Simulation summary

| crystal | symmetry | system | functional | surface energy γ [J m⁻²] |
|---|---|---|---|---|
| Bi4Ta2O11 | P-1, no. 2 | (101) surface plane, 2 O (out of BiO2) termination above Bi (out of BiO2) and Bi | DFT-r2SCAN | 0.6 |
| In2AlAs3 | I-4m2, no. 119 | (116) surface plane, In2AlAs3 termination above In2AlAs3 | r²SCAN+rVV10 | 0.8 |